- HfNb2O4 (I41/amd): PBEsol+DMFT largest lasting moment of a d shell in the paramagnet 0.128 μB, largest instantaneous moment of a d shell 1.568 μB, mass enhancement of the quasiparticles 1.187
- Fe5Ga (Cmmm): PBEsol+DMFT largest lasting moment of a d shell in the paramagnet 2.230 μB, largest instantaneous moment of a d shell 2.566 μB